DFT results

Ga2O3 (amorphous), O atom (bonded to 4 Ga; 3.37 Å from the defect) at interstitial H (charge +1; as a hydroxyl; nearest metals Ga at 2.4 Å, Ga at 2.5 Å, Ga at 3.0 Å, Ga at 3.3 Å and Ga at 3.4 Å); LAK on r2SCAN geometries (remark: such values missed their lab check; a learned potential made the glass); ¹⁷O QCC (C_Q) 2.36 MHz
amorphous indium gallium oxide with an atomic In:Ga ratio of 1:1, O atom (bonded to 2 In and 1 Ga; to 3 In and 1 Ga without the defect; 2.84 Å from the defect) at an O vacancy (charge +2; the missing O was bonded to 1 In and 2 Ga; nearest metals In at 2.1 Å, Ga at 2.2 Å, Ga at 2.3 Å, Ga at 2.7 Å and Ga at 3.2 Å); DFT-r2SCAN (remark: such values missed their lab check; a learned potential made the glass; includes a lasting rearrangement of the glass); ¹⁷O QCC (C_Q) 3.90 MHz; EFG asymmetry parameter η 0.79
a-InGaZnO4 obtained at a quenching rate of 3 K ps⁻¹, O atom (bonded to 1 In, 1 Ga and 2 Zn; 2.49 Å from the defect) at interstitial H (charge -1; as H on metal; nearest metals Zn at 1.7 Å, In at 2.0 Å, Ga at 2.4 Å, Zn at 3.0 Å and Ga at 3.1 Å); DFT-r2SCAN (remark: such values missed their lab check; a learned potential made the glass; usually not the lowest form at this charge); ¹⁷O QCC (C_Q) 2.40 MHz; EFG asymmetry parameter η 0.36
amorphous indium zinc oxide with an atomic In:Zn ratio of 1:5, O atom (neighbours In at 2.10 Å (which has 5 O), Zn at 2.12 Å (4 O), In at 2.15 Å (6 O), In at 2.18 Å (5 O); 2.73 Å from the defect) at interstitial H (charge -1; as H on metal; nearest metals Zn at 1.7 Å, Zn at 1.9 Å, In at 2.5 Å, Zn at 2.6 Å and Zn at 2.7 Å); DFT-r2SCAN (remark: such values missed their lab check; a learned potential made the glass; usually not the lowest form at this charge); ¹⁷O QCC (C_Q) 1.90 MHz; EFG asymmetry parameter η 0.04
amorphous In-Ga-Zn-O (In:Ga:Zn = 1:3:2), O atom (bonded to 1 In, 1 Ga and 2 Zn; to 1 In, 1 Ga and 1 Zn without the defect; 2.80 Å from the defect) at interstitial H (charge -1; as H on metal; nearest metals Zn at 1.6 Å, Ga at 1.8 Å, Zn at 2.8 Å, Zn at 2.9 Å and Ga at 2.9 Å); LAK on r2SCAN geometries (remark: such values missed their lab check; a learned potential made the glass; usually not the lowest form at this charge); ¹⁷O QCC (C_Q) -2.31 MHz
amorphous In-Ga-Zn-O (In:Ga:Zn = 1:1:4), O atom (bonded to 2 Ga and 1 Zn at 1.86 to 2.06 Å), defect-free quenched configuration #1; DFT-r2SCAN (remark: such values missed their lab check; a learned potential made the glass); ¹⁷O QCC (C_Q) 4.35 MHz; EFG asymmetry parameter η 0.49
amorphous In-Ga-Zn-O (In:Ga:Zn = 3:1:1), O atom (bonded to 2 In and 2 Ga; 2.71 Å from the defect) at an O vacancy holding one H (charge +1; as H on metal; the missing O was bonded to 3 In and 1 Ga; nearest metals Ga at 2.0 Å, In at 2.3 Å, In at 2.4 Å, In at 2.5 Å and In at 2.9 Å); DFT-r2SCAN (remark: such values missed their lab check; a learned potential made the glass); ¹⁷O QCC (C_Q) 3.33 MHz; EFG asymmetry parameter η 0.71
amorphous gallium zinc oxide with an atomic Ga:Zn ratio of 1:1, O atom (bonded to 2 Ga and 1 Zn at 1.82 to 1.96 Å), defect-free quenched configuration #2; LAK on r2SCAN geometries (remark: such values missed their lab check; a learned potential made the glass); ¹⁷O QCC (C_Q) 4.62 MHz
amorphous In-Ga-Zn-O (In:Ga:Zn = 4:1:1), O atom (bonded to 3 In and 1 Zn; 3.67 Å from the defect) at an O vacancy holding one H (charge -1; as H on metal; the missing O was bonded to 1 In and 2 Ga; nearest metals Zn at 1.7 Å, In at 1.8 Å, In at 2.3 Å, In at 2.4 Å and Ga at 3.5 Å); HSE06 on r2SCAN geometries (remark: such values missed their lab check; a learned potential made the glass; metals trap two of the electrons, and in HSE06 such forms are almost never as stable as charge +1); ¹⁷O QCC (C_Q) 2.23 MHz
amorphous indium gallium oxide with an atomic In:Ga ratio of 1:2, O atom (bonded to 1 In and 2 Ga at 1.83 to 2.13 Å), defect-free quenched configuration #2; r2SCAN with semicore states (remark: such values missed their lab check; a learned potential made the glass); ¹⁷O QCC (C_Q) 4.66 MHz
amorphous In-Ga-Zn oxide (In:Ga:Zn = 1:1:2), O atom (bonded to 2 In and 2 Zn; 3.63 Å from the defect) at interstitial H (charge -1; as a hydroxyl; nearest metals Ga at 2.5 Å, Zn at 2.8 Å, In at 2.9 Å, Ga at 3.0 Å and Zn at 3.3 Å); DFT-r2SCAN (remark: such values missed their lab check; a learned potential made the glass; metals trap two of the electrons, and in HSE06 such forms are almost never as stable as charge +1; includes a lasting rearrangement of the glass); ¹⁷O QCC (C_Q) 3.18 MHz; EFG asymmetry parameter η 0.35
amorphous In-Ga-Zn oxide (In:Ga:Zn = 2:3:1), O atom (bonded to 3 In; 3.32 Å from the defect) at an O vacancy (charge 0; the missing O was bonded to 2 In, 1 Ga and 1 Zn; nearest metals Ga at 1.6 Å, In at 1.7 Å, Zn at 2.1 Å, In at 2.5 Å and In at 3.5 Å); DFT-r2SCAN (remark: such values missed their lab check; a learned potential made the glass); ¹⁷O QCC (C_Q) -4.81 MHz; EFG asymmetry parameter η 0.69
amorphous In-Ga-Zn-O (In:Ga:Zn = 1:2:1), O atom (bonded to 3 Ga; 3.87 Å from the defect) at an O vacancy holding one H (charge -1; as H on metal; the missing O was bonded to 3 Ga; nearest metals In at 1.6 Å, Zn at 1.7 Å, In at 2.6 Å, Ga at 2.7 Å and Zn at 3.9 Å); DFT-r2SCAN (remark: such values missed their lab check; a learned potential made the glass; metals trap two of the electrons, and in HSE06 such forms are almost never as stable as charge +1); ¹⁷O QCC (C_Q) 6.12 MHz; EFG asymmetry parameter η 0.57
amorphous indium gallium oxide with an atomic In:Ga ratio of 3:1, O atom (bonded to 3 In; to 4 In without the defect; 3.36 Å from the defect) at an O vacancy holding one H (charge +1; as H on metal; the missing O was bonded to 2 In and 1 Ga; nearest metals Ga at 1.8 Å, In at 2.6 Å, In at 2.6 Å, Ga at 2.9 Å and In at 3.6 Å); HSE06 on r2SCAN geometries (remark: such values missed their lab check; a learned potential made the glass; the sign means little, as η is near 1); ¹⁷O QCC (C_Q) 3.70 MHz
amorphous In-Ga-Zn-O (In:Ga:Zn = 3:1:2), O atom (bonded to 1 In, 1 Ga and 2 Zn at 1.92 to 2.22 Å), defect-free quenched configuration #6; LAK on r2SCAN geometries (remark: such values missed their lab check; a learned potential made the glass); ¹⁷O QCC (C_Q) 2.97 MHz
amorphous gallium zinc oxide with an atomic Ga:Zn ratio of 1:2, O atom (bonded to 1 Ga and 3 Zn; to 1 Ga and 2 Zn without the defect; 3.13 Å from the defect) at an O vacancy (charge 0; the missing O was bonded to 2 Ga and 2 Zn; nearest metals Ga at 1.6 Å, Ga at 1.7 Å, Zn at 2.6 Å, Zn at 2.8 Å and Zn at 3.3 Å); HSE06 on r2SCAN geometries (remark: such values missed their lab check; a learned potential made the glass; includes a lasting rearrangement of the glass); ¹⁷O QCC (C_Q) -1.83 MHz
amorphous In-Ga-Zn-O (In:Ga:Zn = 10:1:1), O atom (bonded to 3 In; 3.22 Å from the defect) at an O vacancy holding one H (charge -1; as H on metal; the missing O was bonded to 2 In and 1 Ga; nearest metals Ga at 2.0 Å, In at 2.7 Å, In at 3.0 Å, In at 3.1 Å and In at 3.4 Å); DFT-r2SCAN (remark: such values missed their lab check; a learned potential made the glass; it may ionize in a larger cell; metals trap two of the electrons, and in HSE06 such forms are almost never as stable as charge +1; includes a lasting rearrangement of the glass); ¹⁷O QCC (C_Q) 3.97 MHz; EFG asymmetry parameter η 0.76
amorphous In-Ga oxide (In:Ga = 1:5), O atom (bonded to 1 In and 2 Ga; 2.61 Å from the defect) at interstitial H (charge -1; as a hydroxyl; nearest metals Ga at 2.6 Å, Ga at 2.6 Å, In at 2.8 Å, Ga at 3.1 Å and Ga at 3.1 Å); HSE06 on r2SCAN geometries (remark: such values missed their lab check; a learned potential made the glass; metals trap two of the electrons, and in HSE06 such forms are almost never as stable as charge +1); ¹⁷O QCC (C_Q) 5.96 MHz
In2O3 (amorphous), O atom (bonded to 4 In; 3.65 Å from the defect) (the higher in coupling of 2 such) at an O vacancy (charge +2; the missing O was bonded to 3 In; nearest metals In at 2.2 Å, In at 2.6 Å, In at 2.7 Å, In at 3.4 Å and In at 3.7 Å); HSE06 on r2SCAN geometries (remark: such values missed their lab check; a learned potential made the glass; includes a lasting rearrangement of the glass); ¹⁷O QCC (C_Q) -2.53 MHz
amorphous In-Ga-Zn-O (In:Ga:Zn = 1:4:1), O atom (bonded to 1 In and 3 Ga at 1.92 to 2.52 Å), defect-free quenched configuration #1; LAK on r2SCAN geometries (remark: such values missed their lab check; a learned potential made the glass); ¹⁷O QCC (C_Q) 2.15 MHz
amorphous In-Ga-Zn-O (In:Ga:Zn = 2:1:2), O atom (bonded to 1 In and 2 Zn; to 1 In, 1 Ga and 2 Zn without the defect; 3.90 Å from the defect) at an O vacancy (charge +2; the missing O was bonded to 2 In and 1 Zn; nearest metals In at 2.1 Å, In at 2.4 Å, Zn at 2.7 Å, Ga at 3.1 Å and Zn at 3.4 Å); LAK on r2SCAN geometries (remark: such values missed their lab check; a learned potential made the glass); ¹⁷O QCC (C_Q) 2.96 MHz
amorphous Ga-Zn oxide (Ga:Zn = 1:5), O atom (bonded to 1 Ga and 3 Zn; 3.68 Å from the defect) at interstitial H (charge -1; as a hydroxyl; nearest metals Zn at 2.4 Å, Zn at 2.4 Å, Zn at 2.4 Å, Ga at 2.9 Å and Zn at 2.9 Å); HSE06 on r2SCAN geometries (remark: such values missed their lab check; a learned potential made the glass; metals trap two of the electrons, and in HSE06 such forms are almost never as stable as charge +1); ¹⁷O QCC (C_Q) 3.41 MHz
amorphous In-Ga-Zn-O (In:Ga:Zn = 5:1:3), O atom (bonded to 3 In and 1 Zn; 3.71 Å from the defect) at interstitial H (charge -1; as H on metal; nearest metals In at 1.8 Å, Zn at 1.9 Å, In at 2.3 Å, Ga at 2.5 Å and Zn at 3.4 Å); LAK on r2SCAN geometries (remark: such values missed their lab check; a learned potential made the glass; usually not the lowest form at this charge; the sign means little, as η is near 1); ¹⁷O QCC (C_Q) 1.46 MHz
amorphous In-Ga-Zn-O (In:Ga:Zn = 2:1:1), O atom (bonded to 3 In and 1 Ga at 2.05 to 2.31 Å), defect-free quenched configuration #1; LAK on r2SCAN geometries (remark: such values missed their lab check; a learned potential made the glass); ¹⁷O QCC (C_Q) -2.44 MHz